Simulation summary

Calculations on a neutral Ge vacancy (site 1 of 6) in Sn3Ge3Si (P1) (42-atom cell) with LDA yield an average DOS within approximately ±0.4 eV of the Fermi level of 0.202 states/eV per atom.
With PBEsol, we obtain for YPtCuGa2 (No. 129) (remark: doubtful: it relaxed to a cell whose proportions differ from the given one's by over 8%) an average DOS within approximately ±0.4 eV of the Fermi level of 0.515 states/eV per atom.
Calculations on ZrPtGe (No. 186) with SevenNet-0 (machine-learned potential) yield an elastic constant C44 of 32.48 GPa, a Voigt-Reuss-Hill Poisson ratio ν_VRH of 0.414, an isotropic aggregate V_P of 3.761 km s⁻¹, a shear sound speed (polycrystalline) of 1.438 km s⁻¹ and a θ_D from elastic constants of 184.8 K.
With r2SCAN, we obtain for the (11-20) surface of Ru2Ni2Cu3 (R3m) (3.9 Å film) (remark: doubtful) a surface energy of 2.24 J/m2.